- CaV₂As₂ (space group I4/mmm, #139): DFT-r2SCAN unscreened Drude ħω_p 3.05 eV, minimum unscreened ħω_p over polarizations 1.49 eV, lowest plasmon energy ħω_pl 17.32 eV, solar absorptance of an opaque sample 55 %, light transmittance τv of a 10 nm layer 35 %, width of the hyperbolic region 0.00 eV
- CaCr₂Se₄ (space group P2/m, #10): DFT-r2SCAN elastic stiffness C44 30.4 GPa, elastic stiffness C55 35.1 GPa, elastic stiffness C66 44.2 GPa, elastic stiffness C15 -15.7 GPa, elastic stiffness C25 10.4 GPa, elastic stiffness C35 -2.4 GPa